Computed values

[GGA-PBE] rhombohedral Li7Cu2N3 (space group R-3m): volume = 10.9 Å³/atom